| crystal | space group | case | functional | remark | result |
|---|---|---|---|---|---|
| alpha-quartz SiO2 | P3221 | Pt on Si's site, charge 0, spin 1, about C2 symmetry, nucleus: O with 2 Si at 1.61 to 1.62 Å, 4.22 Å from the atom with the most spin, mean of 2 alike | r²SCAN on HSE06 geometries | - | ¹⁷O quadrupolar coupling constant C_Q -4.58 MHz; local spin population from Voronoi analysis 0.019 electrons |
| m-hafnium(IV) oxide | - | Al dopant on a Hf site (Al_{Hf}), charge +1, spin 1, about C1 symmetry, nucleus: O with 3 Hf at 2.03 to 2.18 Å, 2.71 Å from the atom with the most spin | DD-PBE0 on HSE06 geometries | a lower, rearranged state exists; the sign means little, as η is near 1 | ¹⁷O quadrupolar coupling constant C_Q 1.27 MHz |
| InGaZnO4 | P2/m | F on O's site next to Li on Zn's site, Ga and Zn ordered in rows, charge +1, spin 1/2, on the O site with 3 In and 1 Zn at a mean 2.12 Å, about Cs symmetry, nucleus: O with 1 Ga at 1.93 Å and 3 In at 2.20 to 2.29 Å, 2.73 Å from the atom with the most spin, mean of 2 alike | r²SCAN on HSE06 geometries | - | ¹⁷O quadrupolar coupling constant C_Q -1.83 MHz; local spin population from Voronoi analysis 0.043 electrons |
| α-aluminum(III) oxide | #167 | Sb dopant on an Al site (Sb_{Al}), charge -1, spin 1/2, about C3 symmetry, nucleus: O with 3 Al at 1.80 to 1.90 Å, 2.61 Å from the atom with the most spin, mean of 3 alike | r²SCAN on HSE06 geometries | - | ¹⁷O quadrupolar coupling constant C_Q 2.80 MHz; local spin population from Voronoi analysis 0.059 electrons |
| hafnon (hafnium(IV) silicate) | - | hafnium–oxygen divacancy (V_{Hf}–V_{O}), charge -3, spin 1/2, about Cs symmetry, nucleus: O with 1 Si at 1.63 Å and 2 Hf at 2.12 to 2.29 Å, 3.31 Å from the atom with the most spin, mean of 2 alike | PBEsol on HSE06 geometries | the sign means little, as η is near 1 | ¹⁷O quadrupolar coupling constant C_Q 2.78 MHz |